Simulation summary

GGA-PBEsol gives cobalt on the iridium site in CrIrGa₂ (space group Fm3̄m) (substituted fraction x = 1/8) a lattice parameter along the a axis of 6.005 Å, an average distance from the impurity site to the 8 nearest atoms of 2.535 Å and a volume change per atom of -1.065 %. r2SCAN meta-GGA gives cadmium on the gallium site in OsGa₂ (space group Fddd) (substituted fraction x = 1/24) a lattice parameter along the a axis of 4.745 Å, a unit cell dimension b of 8.275 Å, a cell length c of 8.739 Å, an average distance from the impurity site to the 10 nearest atoms of 2.739 Å and a volume change per atom of 1.186 %.